Calculated properties

Q: What does r²SCAN give for wurtzite aluminum arsenide in P63mc, #186?
A: The D_calc is 3.699 g/cm^3, the average nearest-neighbor distance is 2.456 Å, the lattice parameter along the a axis is 4.005 Å, the lattice parameter c is 6.587 Å and the ⟨d⟩ from the Al site to its 4 NNs is 2.458 Å.
In the lab, AlAs (F-43m) shows a density of 3.73 g/cm³ (300 K).

Task: estimate the PBEsol result for stannite copper zinc tin sulfide.
Answer: D_calc 4.679 g/cm^3, average nearest-neighbor distance 2.305 Å, lattice parameter along the a axis 5.379 Å, lattice parameter c 10.78 Å and shortest interatomic distance involving Sn 2.443 Å
In experiments on it, the density is 4.54 g/cm³ (kesterite, powder, measured density, not X-ray, direct density measurement) and a = 5.427, c = 10.848 Å (kesterite, powder, X-ray diffraction).

Q: What does PBE give for HfZrO4 in P-4m2?
A: The D_calc is 8.071 g/cm^3, the average nearest-neighbor distance is 2.076 Å, the lattice parameter along the a axis is 3.612 Å, the lattice parameter c is 5.263 Å and the ⟨d⟩ from the Zr site to its 4 NNs is 2.079 Å.

Q: What does PBE give for B2NP in P-4m2, #115 (Pm order with 67% unlike pairs)?
A: The D_calc is 3.154 g/cm^3 and the average nearest-neighbor distance is 1.740 Å.

Q: What does PBE give for CoPt intermetallic in Pm-3m, #221?
A: The D_calc is 15.43 g/cm^3, the average nearest-neighbor distance is 2.609 Å, the lattice parameter along the a axis is 3.012 Å and the ⟨d⟩ from the Pt site to its 8 NNs is 2.609 Å.
As measured, CoPt (phase not stated) has a density of 15.7 g/cm³ (X-ray density).

Task: estimate the PBEsol result for TaSiGe2 in P-4m2.
Answer: D_calc 6.404 g/cm^3, average nearest-neighbor distance 2.438 Å, lattice parameter along the a axis 3.886 Å, lattice parameter c 6.085 Å and ⟨d⟩ from the Ta site to its 4 NNs 2.530 Å

Q: What does PBEsol give for YInAl2N4 (yttrium indium aluminum nitride) in C2/m, #12?
A: The D_calc is 6.009 g/cm^3, the average nearest-neighbor distance is 2.121 Å, the lattice parameter along the a axis is 10.46 Å, the b-axis lattice constant is 3.140 Å, the lattice parameter c is 5.361 Å and the angle β between the conventional lattice vectors a and c is 99.98 degrees.

Task: estimate the PBE result for ScIn3O6 (scandium indium oxide) in R-3, #148.
Answer: D_calc 6.228 g/cm^3, average nearest-neighbor distance 2.126 Å, lattice parameter along the a axis 5.526 Å and lattice parameter c 29.36 Å

Q: What does PBEsol give for In6P4SbAs in Cm?
A: The D_calc is 5.130 g/cm^3, the average nearest-neighbor distance is 2.573 Å, the lattice parameter along the a axis is 7.370 Å, the b-axis lattice constant is 12.77 Å, the lattice parameter c is 7.367 Å and the angle β between the conventional lattice vectors a and c is 109.5 degrees.

Q: What does PBE give for NaLiTa2O6 (sodium lithium tantalum oxide) in R3, #146?
A: The D_calc is 6.932 g/cm^3, the average nearest-neighbor distance is 2.001 Å, the lattice parameter along the a axis is 5.398 Å, the lattice parameter c is 13.89 Å and the ⟨d⟩ from the Na site to its 12 NNs is 2.786 Å.

Q: What does PBEsol give for As2TaNb3Ge4Sb2 in I4mm, #107?
A: The D_calc is 8.947 g/cm^3, the average nearest-neighbor distance is 2.692 Å, the lattice parameter along the a axis is 5.123 Å, the lattice parameter c is 16.17 Å and the ⟨d⟩ from the As site to its 17 NNs is 3.258 Å.

Q: What does PBEsol give for ordered AlP0.5As0.5 in F-43m, #216?
A: The D_calc is 3.057 g/cm^3, the average nearest-neighbor distance is 2.399 Å and the lattice parameter along the a axis is 11.16 Å.